DFT results

FeB-type hafnium monosilicide by a learned potential, Reuss's bound at 300 K, on a structure that the potential relaxed and DFT didn't -> Reuss bulk modulus at 300 K by a learned potential 153.7 GPa